First-principles data

Co2Ni2SiGe3 (Pm), on the lattice of Pd2Ni2SiGe3 by AM05 → electronic density of states near the Fermi level (within about 0.2 eV) 0.526 states/eV per atom
tetragonal Ni₂InAl (P4/mmm) by LDA (VWN) → electronic density of states near the Fermi level (within about 0.2 eV) 0.445 states/eV per atom, ⟨v_F⟩ 7.011 10⁵ m/s
orthorhombic VWC₂ (Pmm2) by GGA-PBEsol → electronic density of states near the Fermi level (within about 0.2 eV) 0.737 states/eV per atom, ⟨v_F⟩ 2.959 10⁵ m/s
monoclinic GeCSi₆ (Pm), -4.5% (001) biaxial strain by revPBE → electronic density of states near the Fermi level (within about 0.2 eV) 0.166 states/eV per atom
trigonal Mn₃PtNi₂Sb₃ (P3m1), -3% (0001) biaxial strain by GGA-PBE → electronic density of states near the Fermi level (within about 0.2 eV) 0.227 states/eV per atom, spin polarization around the Fermi energy 87.04 %, maximum site-projected spin moment 3.647 Bohr magnetons
AuAgZn2 (Fm-3m) by GGA-PBE → electronic density of states near the Fermi level (within about 0.2 eV) 0.244 states/eV per atom, ⟨v_F⟩ 14.11 10⁵ m/s, Voigt–Reuss–Hill shear modulus 21.57 GPa, E_VRH 60.61 GPa, c11 112.3 GPa, c12 102.9 GPa
γ′-Cu₃Al by GGA-PBEsol → electronic density of states near the Fermi level (within about 0.2 eV) 0.330 states/eV per atom
monoclinic CoNiB₂ (P2₁/m), uniaxial strain ε = -2.4% along [001] by GGA-PBE (remark: doubtful: the average over energy may be far from the value at the Fermi level itself, and can even change the other way) → electronic density of states near the Fermi level (within about 0.2 eV) 0.456 states/eV per atom
IrCo7 (P-6m2) by GGA-PBE → electronic density of states near the Fermi level (within about 0.2 eV) 0.987 states/eV per atom, spin polarization around the Fermi energy -35.16 %, maximum site-projected spin moment 1.646 Bohr magnetons
rhombohedral FeVO₃ (R3c) by r²SCAN → electronic density of states near the Fermi level (within about 0.2 eV) 0.886 states/eV per atom, spin polarization around the Fermi energy 11.57 %, maximum site-projected spin moment 3.875 Bohr magnetons
PtPdSi2 (Pmc21), -3% biaxial strain in the (001) plane by GGA-PBE (remark: doubtful: the k-mesh, or the interpolation on it, may be too coarse) → electronic density of states near the Fermi level (within about 0.2 eV) 0.259 states/eV per atom
rhombohedral CuGaOSe (R3m), pressure: 3 GPa by GGA-PBEsol → electronic density of states near the Fermi level (within about 0.2 eV) 0.385 states/eV per atom, ⟨v_F⟩ 3.062 10⁵ m/s
hexagonal WHfS₂Te₂ (P6̄m2), -3% (0001) biaxial strain by vdW-DF-C09 → electronic density of states near the Fermi level (within about 0.2 eV) 0.516 states/eV per atom
tetragonal FeCo₂Ni (P4/mmm), lattice fixed to that of FePt₂Ni by RPBE → electronic density of states near the Fermi level (within about 0.2 eV) 1.639 states/eV per atom, ⟨v_F⟩ 2.018 10⁵ m/s, spin polarization around the Fermi energy -78.93 %, maximum site-projected spin moment 2.868 Bohr magnetons
tetragonal TaTiC₂ (P4/mmm), uniaxial strain ε = +0.8% along [100] by SCAN → electronic density of states near the Fermi level (within about 0.2 eV) 0.279 states/eV per atom, ⟨v_F⟩ 7.418 10⁵ m/s
rhombohedral GeSb₂Se₄ (R3̄m), -0.75% (0001) biaxial strain by GGA-PBEsol (remark: doubtful) → electronic density of states near the Fermi level (within about 0.2 eV) 0.361 states/eV per atom
cuprostibite (dicopper antimonide), uniaxial strain ε = -1% along [110] by vdW-DF2 → electronic density of states near the Fermi level (within about 0.2 eV) 0.378 states/eV per atom
cubic CuCdSb (F4̄3m) by MS2 → electronic density of states near the Fermi level (within about 0.2 eV) 0.294 states/eV per atom, ⟨v_F⟩ 8.617 10⁵ m/s
MoSi2-type Hf₂Cu (I4/mmm) by GGA-PBE → electronic density of states near the Fermi level (within about 0.2 eV) 0.484 states/eV per atom, ⟨v_F⟩ 3.969 10⁵ m/s
rhombohedral GaSb₃As₄ (R3m), lattice fixed to that of GaIn₃As₄ by GGA-PBE → electronic density of states near the Fermi level (within about 0.2 eV) 0.419 states/eV per atom
hcp Al (P63/mmc), at 4.5 GPa by DFT-LDA → electronic density of states near the Fermi level (within about 0.2 eV) 0.407 states/eV per atom, ⟨v_F⟩ 14.51 10⁵ m/s
cubic HfSb (Pm3̄m), lattice fixed to that of HfPb by LDA (VWN) → electronic density of states near the Fermi level (within about 0.2 eV) 1.104 states/eV per atom, ⟨v_F⟩ 4.358 10⁵ m/s
MoNi (R-3m), on the lattice of MoCu by r²SCAN → electronic density of states near the Fermi level (within about 0.2 eV) 1.164 states/eV per atom, ⟨v_F⟩ 4.424 10⁵ m/s, spin polarization around the Fermi energy -13.90 %, maximum site-projected spin moment 0.356 Bohr magnetons
cubic Ga₃InN₄ (Pm3̄m) by WC → electronic density of states near the Fermi level (within about 0.2 eV) 0.071 states/eV per atom